Calculated properties

| Compound | System | Theory | Remark | Zinc-67 quadrupolar coupling C_Q [MHz] |
|---|---|---|---|---|
| amorphous phase of InGaZnO4 (3 K/ps quench) | Zn atom (bonded to 4 O; 3.76 Å from the defect) at interstitial H (charge +1; as a hydroxyl; nearest metals Zn at 2.4 Å, Zn at 2.5 Å, In at 2.7 Å, Ga at 2.7 Å and Zn at 2.8 Å) | LAK on r²SCAN geometries | such values missed their lab check; a learned potential made the glass; includes a lasting rearrangement of the glass | -9.9 |